Computed values

r2SCAN+rVV10 run on 180° DW on (31-40) in wurtzite-type MgSe, an IDB* with a kink every 3½ cells, whose step moves those kinks (remark: not checked against measurements; small changes of the gap are unreliable) finished: theoretical band gap Eg (of a single domain, on the supercell's k-mesh) = 3.3 eV, theoretical band gap Eg (with the walls, on the supercell's k-mesh) = 3.3 eV, ΔEv (relative to single domain) = 0.07 eV, CBM relative to the single-domain CBM = 0.02 eV
ωB97M-V//ωB97X-D3(BJ) run on gas-phase dissociation SnF4(NHMe2)⁺ (in loosely held pieces) → SnF3(NHMe2)⁺ + F (remark: not checked against measurements) finished: dissociation energy at 0 K = 2.88 eV
HSE06 on r2SCAN geometries run on GaN (P63mc, No. 186), ordered alloy with indium at a site fraction x = 1/2 on the gallium sublattice, wurtzite structure, neutral GaInN2 cell of symmetry P3m1, In fills whole (0001) planes, in tension along [0001], other stresses relaxed (remark: not checked against measurements; earlier instabilities weren't tested) finished: ideal tensile strength (ITS) estimate at the critical strain from r2SCAN = 30.7 GPa
ωB97X-D3(BJ) run on gaseous CoFCl2⁺, quartet, rearranged, cation of: dichlorofluorocobalt finished: zero point energy (ZPE) = 0.108 eV
B3LYP-D4/C-PCM with no outer waters run on [Pt(OH)2(H2O)4]²⁺ in aqueous solution, octahedral, singlet finished: O–H bond length for the most positively charged H = 0.980 Å, zero-point vibrational energy = 348.4 kJ mol⁻¹, number of atoms coordinated to Pt = 6
r2SCAN run on ZnO, vacancy–S complex (VO–SO), charge +2, atom: Zn with 2 O at 1.87 Å and 1 S at 2.21 Å, 2.2 Å from the defect finished: ground-state Bader charge of Zn = 1.11 e, shift in the QTAIM atomic charge of Zn from its value in the defect-free crystal = -0.16 e
LC-ωPBE-D3(BJ)/SMD//B3LYP-D4 with no outer waters run on aqueous-phase reaction [Cu(H2O)6]²⁺ + C4H13N3 → [Cu(C4H13N3)(H2O)2]²⁺ + 4 H2O, ligand, in any protonation state: diethylenetriamine (remark: the same calculation in ωB97M-V/SMD missed its lab check; the method's mean absolute error on like measurements is 8.8 log units) finished: base-10 logarithm of the binding constant K at 25 °C = 35.4
HSE06 run on Ta3N5 (Cmcm, No. 63), substitutional Hf on the Ta site (HfTa), on the 4c site with 6 N neighbours at a mean 2.08 Å, with the pure elements as reservoirs (remark: a hybrid suits this metal reservoir poorly; not checked against measurements) finished: ΔHf (EF = E_VBM + Eg/2) = -0.52 eV, most stable charge state with the Fermi level at midgap = -1 e, defect formation energy at the valence band maximum (q = +3) = -2.43 eV, defect formation energy at the valence band maximum (q = -1) = 0.61 eV
harmonic transition-state theory on RPBE//rev-vdW-DF2 run on elementary step C2H2_ad → 2 CH_ad on Si-terminated NiSi2(111) (remark: a much lower path may exist) finished: log10 k_fwd (s⁻¹) at 200 °C = -7.4, log10 k_fwd (s⁻¹) at 300 °C = -3.8, log10 k_fwd (s⁻¹) at 400 °C = -1.2, log10 of the reverse rate constant in s⁻¹ at 300 °C, per site at unit coverages = 4.9, log₁₀ of the surface reaction probability per collision from the gas phase at 300 °C = -10.5
r2SCAN run on interstitial hydrogen in amorphous indium zinc oxide (In:Zn = 1:1), 162-atom sample no. 5, Fermi level at the conduction band minimum, against ½H2 (remark: a learned potential made the glass; the activation energy is too high, to judge by measurements) finished: E_f + Em (lowest formation energy, long-range migration barrier), q = +1 = -0.25 eV
LAK ΔSCF on r2SCAN geometries run on amorphous oxide with a metal composition of In:Ga:Zn = 3:1:2, O atom (neighbours Ga at 1.84 Å (which has 4 O), Ga at 1.87 Å (4 O), Ga at 2.04 Å (5 O); H at 2.11 Å; 2.11 Å from the defect) at interstitial H (charge -1; as H on metal; nearest metals In at 1.7 Å, Ga at 1.9 Å, Zn at 2.9 Å, Ga at 3.0 Å and Ga at 3.2 Å) (remark: not checked against measurements; a learned potential made the glass; usually not the lowest form at this charge; without the cell's charged background, about 0.2 eV higher per unit of positive charge) finished: O 1s binding energy relative to the average for oxygen in the defect-free film = -0.09 eV
PBEsol run on Mo(110) under 1.5% of biaxial compression finished: work function φ = 4.8 eV
LDA run on monoclinic (P21/c) HfO2 with Al on 6.25% of the cation sites and compensating vacancies on 1.56% of the O sites, clamped to the polar phase's (001) plane at +2% biaxial strain, in its own lowest orientation, one quasi-random Hf30Al2O63 cell (remark: not checked against measurements) finished: tr(ε^S)/3 (static, relative) = 17.1, static relative permittivity perpendicular to the film, strain fixed, long and twofold axes in-plane = 19.4, average ion-clamped dielectric constant ε∞ = 4.85, minimum principal static dielectric constant (clamped, constant strain) = 14.6, intermediate principal component of the static permittivity tensor (clamped) = 17.4, largest principal static dielectric constant at fixed strain = 19.5
ωB97M-V//r2SCAN+rVV10 with a CCSD(T) cluster correction run on Si(100)-(2×1), with one H on each dimer atom, reaction SiH4 → SiH3* + H* (opening one of the surface's Si-Si bonds), 1.18 nm² cell (remark: r2SCAN+rVV10 missed its lab check on barriers) finished: transition-state energy relative to the separated reactants = 2.32 eV
rev-vdW-DF2 run on HCOOH adsorbed on the Ir(111) surface precovered with 11.6 × 10^14 F atoms/cm², 1.03 nm² cell (remark: this method missed its lab check on clean surfaces) finished: adsorption energy (negative values indicate binding) = -1.71 eV, coverage-induced change in adsorption energy from the clean surface (positive if weaker) = -0.96 eV
scalar-relativistic PBE0 run on an isolated pair of neutral O and Ir atoms, lowest electronic state found, head-on collision, by centre-of-mass energy (remark: not checked against measurements) finished: classical turning point at 300 eV = 0.683 Å, classical turning point at 1000 eV = 0.4858 Å, classical turning point at 3000 eV = 0.3297 Å
r2SCAN run on hcp Ru(0001) / C40 VSi2(0001) junction, listed from the bottom up, matched at 3:1 surface cells, strained by up to 1.7%, close-packed rows parallel (remark: an idealized interface) finished: d⊥ between lower Ru and upper VSi2 = 2.09 Å, minimum Ru–Si distance across the lower Ru/upper VSi2 interface = 2.35 Å, minimum Ru–V distance across the lower Ru/upper VSi2 interface = 2.59 Å
r2SCAN run on α-Al2O3 (R-3c), interstitial O next to interstitial O, in its lowest form at each charge (remark: the supercell may bias an open shell's anisotropy; not checked against measurements) finished: strain derivative of the defect formation energy, dE_f/dε, for biaxial tension in the (001) plane, q = +1, EF at the VBM = -471 meV/%, strain derivative of the defect formation energy for uniaxial stress along [100] (tensile strain positive), charge state +1, EF at the VBM, minimum over defect orientations = -226 meV/%, max. dE_f/dε over orientations (uniaxial stress ∥ [100], tensile ε > 0, q = +1, EF = E_VBM) = -103 meV/%
harmonic transition-state theory on RPBE//rev-vdW-DF2 run on reaction Cu(dmap)2* → Cu(CH3N(CH3)CH2CH(CH2)O)(dmap)* + H* on Al-terminated θ-CuAl2(001) precovered with 21.9 Cu per nm², 1.83 nm² cell, dmap: 1-dimethylamino-2-propoxide (remark: the surface itself rearranges; a bond is so stretched that an adsorbate may be little more than its pieces; the layer has a lower arrangement that the search missed; the barrier may be far too high, as the path may not begin at the reactant's lowest pose; the layer rearranges into a lower form than its reference; the layer is metastable; may be too fast, as any rise to the separated fragments isn't counted) finished: log10 k_fwd (s⁻¹) at 200 °C = -5.6, log10 k_fwd (s⁻¹) at 300 °C = -2.4, log10 k_fwd (s⁻¹) at 400 °C = -0.2
r2SCAN+rVV10 run on vacancy-compensated Yb-doped Hf0.5Zr0.5O2 in the antipolar Pbca structure, 6.25% Yb on cation sites, 1.56% V_O on O sites, stress-free, one quasi-random Hf15Zr15Yb2O63 cell finished: effective number of nearest neighbors of Yb = 6.4, average length of bonds to Yb = 2.228 Å, effective number of nearest neighbors of Hf = 6.8, average length of bonds to Hf = 2.133 Å, effective number of nearest neighbors of Zr = 6.7, average length of bonds to Zr = 2.146 Å
r2SCAN run on Ba-doped tetragonal (P42/nmc) HfO2 with Ba on 9.38% of cation sites and compensating vacancies on 4.69% of O sites, stress-free, one quasi-random Hf29Ba3O61 cell (remark: not checked against measurements; the tetragonal cell is distorted, and is tetragonal only on average) finished: shortest lattice parameter of the pseudocubic cell = 5.150 Å, intermediate pseudocubic lattice parameter = 5.168 Å, longest pseudocubic lattice parameter = 5.200 Å
r2SCAN run on 4H-SiC, C–C complex (C_{i}–C_{i}), 4H polytype, charge 0, on the C site with 4 Si at 1.88 to 1.90 Å finished: average partial charge from Bader analysis of 2 carbon atoms 2.7 Å away from the defect center = -2.73 e, average partial charge from Bader analysis of 2 carbon atoms 3.0 Å away from the defect center = -2.78 e, average partial charge from Bader analysis of 2 silicon atoms 3.1 Å away from the defect center = 2.75 e, net atomic charge from Bader analysis for one Si atom 3.5 Å from the center of the defect = 2.73 e, net atomic charge from Bader analysis for one C atom 3.7 Å from the center of the defect = -2.75 e
LDA run on zinc blende Al0.83Sc0.17N in which O replaces 6.25% of the anions and 2.08% of the cation sites are vacant for charge compensation, stress-free, one quasi-random Al39Sc8N45O3 cell (remark: not checked against measurements) finished: unit-cell dimension a = 4.417 Å
PBEsol run on P substituting for Si at the (114)[1-10] symmetric tilt grain boundary in C11b MoSi2, one solute atom per 0.81 nm² (remark: not checked against measurements; the fracture surfaces are metastable) finished: solute-induced change in the work of separation per solute atom in the Rice-Wang model, solute staying where cleavage leaves it (negative = embrittling) = -0.29 eV